Simulation summary

| compound | system | functional | remark | (0/-1) defect level above the top of the valence band [eV] | rate of change with pressure of E_T − E_V for the (0/-1) level [meV/GPa] | pressure coefficient of the energy separation from the (0/-1) level up to the CBM [meV/GPa] |
|---|---|---|---|---|---|---|
| GaN (gallium nitride) | Cd-on-Ga substitution neighboring a P-on-N substitution, lowest-energy configuration for each charge state | HSE06 | the pair may not be bound; its two charges lie on unlike sites or axes; not checked against measurements | 1.34 | 8 | 30 |